## α-quartz silicon(IV) oxide, Al on the Si site adjacent to N on the O site, charge 0, spin 1, about C1 symmetry, nucleus: O with 1 Si at 1.59 Å and 1 Al at 1.70 Å, 2.71 Å from the atom with the most spin
HSE06 results
oxygen-17 hyperfine interaction tensor eigenvalue closest to zero: -2.45 MHz
¹⁷O principal hyperfine coupling constant (middle by magnitude): -3.17 MHz
¹⁷O principal hyperfine coupling constant (largest in magnitude): -15.9 MHz
core-polarization contribution to the ¹⁷O isotropic hyperfine coupling constant: 3.62 MHz

## m-hafnium dioxide, As on the Hf site, charge -2, spin 1/2, about C1 symmetry, nucleus: O with 3 Hf at 2.05 to 2.14 Å, 2.37 Å from the atom with the most spin
HSE06 results
remark: this charge is never the stable one
oxygen-17 hyperfine interaction tensor eigenvalue closest to zero: -20.7 MHz
¹⁷O principal hyperfine coupling constant (middle by magnitude): -21.3 MHz
¹⁷O principal hyperfine coupling constant (largest in magnitude): -36.8 MHz
core-polarization contribution to the ¹⁷O isotropic hyperfine coupling constant: 3.50 MHz

## corundum (aluminium oxide), oxygen divacancy, charge +1, spin 1/2, about Ci symmetry, nucleus: O with 4 Al at 1.84 to 1.98 Å, 1.84 Å from the atom with the most spin, mean of 2 alike
HSE06 results
oxygen-17 hyperfine interaction tensor eigenvalue closest to zero: -6.41 MHz
¹⁷O principal hyperfine coupling constant (middle by magnitude): -6.45 MHz
¹⁷O principal hyperfine coupling constant (largest in magnitude): -12.5 MHz
core-polarization contribution to the ¹⁷O isotropic hyperfine coupling constant: 1.39 MHz

## monoclinic zirconium oxide, O vacancy defect, charge -1, spin 1/2, on the O site with 4 Zr at a mean 2.21 Å, about C1 symmetry, nucleus: O with 3 Zr at 2.05 to 2.14 Å, 5.2 Å from the atom with the most spin
HSE06 results
oxygen-17 hyperfine interaction tensor eigenvalue closest to zero: -5.57 MHz
¹⁷O principal hyperfine coupling constant (middle by magnitude): -5.65 MHz
¹⁷O principal hyperfine coupling constant (largest in magnitude): -7.42 MHz
core-polarization contribution to the ¹⁷O isotropic hyperfine coupling constant: 0.26 MHz

## B4 zinc monoxide, oxygen–zinc divacancy, charge +1, spin 1/2, about C1 symmetry, nucleus: O with 4 Zn at 1.96 to 1.98 Å, 3.02 Å from the atom with the most spin
HSE06 results
oxygen-17 hyperfine interaction tensor eigenvalue closest to zero: 1.48 MHz
¹⁷O principal hyperfine coupling constant (middle by magnitude): 1.56 MHz
¹⁷O principal hyperfine coupling constant (largest in magnitude): -14.4 MHz
core-polarization contribution to the ¹⁷O isotropic hyperfine coupling constant: 4.38 MHz

## InGaZnO4 (space group P2/m), vanadium (V, which isn't a vacancy) on Ga's site, Ga and Zn ordered in rows, charge +1, spin 1/2, about Cs symmetry, nucleus: O with 1 V at 1.86 Å, 1 Ga at 1.93 Å and 1 Zn at 2.04 Å, 1.86 Å from the atom with the most spin, mean of 2 alike
HSE06 results
oxygen-17 hyperfine interaction tensor eigenvalue closest to zero: 6.79 MHz
¹⁷O principal hyperfine coupling constant (middle by magnitude): 7.93 MHz
¹⁷O principal hyperfine coupling constant (largest in magnitude): -10.3 MHz
core-polarization contribution to the ¹⁷O isotropic hyperfine coupling constant: 1.66 MHz